First-principles data

When zirconium atom replacing sulfur in a free-standing 1T-ZrS2 monolayer is calculated with hybrid DFT (HSE06) (remark: the same atoms are lower as another defect; a charge is only barely stable; such values missed their lab check), the (0/−) acceptor level above the valence band is 2.02 eV, the (0/−) acceptor level below the conduction band is 0.03 eV and the defect level ε(0/-1) with respect to the vacuum level is -5.08 eV.
We ran rev-vdW-DF2 on MoO2Br adsorbed on Si-terminated tetragonal MoSi2(112) precovered with 12.1 O per nm² (1.24 nm² cell) (remark: the surface itself rearranges; the layer has a lower arrangement that the search missed; may include a further rebuilding of the surface) and found that its smallest bond length between Mo of the adsorbate and Si of the surface is 2.53 Å, its smallest bond length between Br of the adsorbate and Si of the surface is 2.78 Å, its smallest bond length between O of the adsorbate and Si of the surface is 1.70 Å, its Mo-Br bond length of the adsorbed species is 2.48 Å and its largest Mo-O bond length inside the adsorbate is 1.88 Å.
We ran RPBE on a Si dangling bond (backed by three Si, a centre of the Pb family) near the interface of Si2N2O on a Si(001) substrate (0.8 Å into the Si from interface 1, total charge 0, reaction: Si• + HF → Si-F + H) (remark: one path at one site in one model; the released atom ends up bonded, not free; an end point may not be fully relaxed; the path dips below its start; not checked against measurements) and found that its ETS − EIS is 0.75 eV and its reaction energy, ΔE is -0.77 eV.
When the (2×1) O/Mo(110) surface (1/2 ML O in 3-fold hollows) with an additional 7.2 adsorbed F per nm² (1.12 nm² slab cell) is calculated with r2SCAN+rVV10 (remark: a rebuilt layer, which a real surface needn't reach), the N_broken (back bonds, per cell) is 4.
We ran RPBE//PBE0-D3(BJ) on the gas-phase reaction Al(CH3)Cl2 → Al(CH3)Cl + Cl (remark: not checked against measurements) and found that its enthalpy of reaction at 298 K is 455.6 kJ/mol.
When a 4-layer stack of MoSe2 in AbA BcB CaC AbA stacking (sites lettered from the bottom, anions in capitals) is calculated with HSE06 on r2SCAN+rVV10 geometries (remark: not checked against measurements), the computed energy gap is 1.54 eV.
When a regular Si-O bond near the interface of orthorhombic Hf0.5Zr0.5O2(100) on amorphous SiO2 (0.6 Å into the amorphous SiO2 from interface 1, total charge 0, reaction: among the atoms of Si-O + H2O, a step that breaks Hf-O, Hf-O and O-H and forms Hf-O and O-H) is calculated with r2SCAN+rVV10 + transition-state theory with a kT/h prefactor (remark: one path at one site in one model; a more direct path may be much lower; not checked against measurements), the log10 kf (kf in s⁻¹, ZPE-corrected) at 125 °C is -9.0, the log10 kf (kf in s⁻¹, ZPE-corrected) at 400 °C is 0.2, the log10(k_rev/s⁻¹) with zero-point energy correction at 125 °C is 9.6 and the log10(k_rev/s⁻¹) with zero-point energy correction at 400 °C is 11.2.
When O2 adsorbed on Ir(111) precovered with 3.1 acac per nm² (1.61 nm² cell, acac: acetylacetonate) is calculated with rev-vdW-DF2 (remark: the layer rearranges into a lower form than its reference; an adsorbed state may be short-lived; the layer has a lower arrangement that the search missed; the search may have missed a lower arrangement of the layer), the q_Bader(ads) is -0.80 e, the change in work function due to adsorption is 0.10 eV and the top harmonic vibrational frequency of the adsorbed species is 616 cm⁻¹.
When the gas-phase reaction Ru(EtCp)2 + Si(OH)(NH2)3 → Ru(OSi(NH2)3)(EtCp) + EtCpH (second reactant: a molecular model of a silanol on nitride; surface modeled: silicon nitride; EtCpH: 1-ethylcyclopentadiene) is calculated with transition-state theory with Eckart tunneling on PW6B95-D3(BJ)//ωB97X-D3(BJ) (remark: not checked against measurements; another of the model's groups binds in the highest saddle, which may lie too low; part of the path wasn't followed, so the barrier may be higher), the log10(k∞/cm³ molecule⁻¹ s⁻¹) at 100 °C is -40.6, the log10(k∞/cm³ molecule⁻¹ s⁻¹) at 200 °C is -35.5, the log10(k∞/cm³ molecule⁻¹ s⁻¹) at 300 °C is -32.2 and the log10(k∞/cm³ molecule⁻¹ s⁻¹) at 400 °C is -29.8.
When the P_Si–V_C pair in 4H-SiC (P63mc) (4H polytype, charge 0, spin 1/2, on the quasi-cubic site of C and the quasi-cubic site of Si, about Cs symmetry, nucleus: C with 1 P at 1.86 Å and 3 Si at 1.89 to 1.91 Å, 4.78 Å from the atom with the most spin) is calculated with r2SCAN on HSE06 geometries, the Voronoi spin population of the atom is 0.020 electrons.
We ran DD-r2SCAN on Rh_Si in β-Si3N4 (P63/m) (N↑ − N↓ equivalent to 2 μB at q = -1 and 3 μB at q = -2) (remark: such values missed their lab check) and found that its emission bandwidth at 0 K for electron capture by a center of charge -1 is 0.57 eV and its luminescence band width at 0 K for capture of a hole by the defect with charge -2 is 0.52 eV.
When an N atom (in C4H12N2Zr; bonded to 2 C and Zr; accepting an H bond from O; one of 2 alike) of the adsorbed product of the step O-H* + O-Zr(NMe2)3* → (O)2Zr(NMe2)2* + HNMe2 (earlier: Zr(NMe2)4 binds at O-H and loses NMe2 as HNMe2) on hydroxyl-covered (0001) face of alpha-Al2O3 bearing 15.3 bridged OH groups per square nanometre (adsorption density 0.73 nm⁻²) is calculated with HSE06 ΔSCF on r2SCAN+rVV10 geometries (remark: its lab check passed, but had no case like this; the product may have lower forms), the EB(N 1s) (adsorbate-free surface E_vac = 0, calibrated to one experimental line) is 401.63 eV.
We ran ωB97M-V//PBE0-D3(BJ) on the gas-phase reaction Cr(C6H6)2 → Cr(C6H6) + C6H6 (remark: not checked against measurements; unsure, as CCSD(T) disagrees) and found that its BDE at 298 K is 241.1 kJ/mol, its ΔGr at 298 K and 1 bar is 166 kJ/mol, its ΔGr at 500 K and 1 bar is 118 kJ/mol and its ΔGr at 700 K and 1 bar is 71 kJ/mol.
When gaseous SiClBrI2 (name: bromochlorodiiodosilane) is calculated with ωB97M-V without VV10//ωB97X-D3(BJ) (remark: not checked against measurements), the static electronic polarizability (αxx + αyy + αzz)/3 is 19.0 Å3.
When a pseudomorphic Fe film on Cu(111) is calculated with rev-vdW-DF2 (remark: the same calculation in r2SCAN+rVV10 missed its lab check on wetting), the film growth energy per atom for ML 1 with unstrained bulk metal as the reference (negative sign = wetting) is 0.61 eV, the ΔEf (ML 2) per atom vs. unstrained bulk metal is 0.06 eV, the ΔEf (ML 3) per atom vs. unstrained bulk metal is 0.12 eV, the change in surface energy on adding the first monolayer, relative to the bulk metal is 1.73 J m⁻², the adsorption energy per atom of the first monolayer, free-atom reference (positive = exothermic) is 4.42 eV and the burial energy per atom of the first monolayer, below the substrate's top layer is -0.25 eV.
We ran RPBE on an intact Zn–O bond close to the interface between amorphous SiO2 and the amorphous InGaZnO4 beneath it (model 2) (0.1 Å into the amorphous SiO2 from interface 1, total charge 0, reaction: Zn-O + HF → Zn-F + H-O) (remark: one path at one site in one model; may include a change elsewhere in the stack; not checked against measurements) and found that its ETS − EIS is 0.44 eV, its backward barrier is 0.95 eV and its reaction energy, ΔE is -0.51 eV.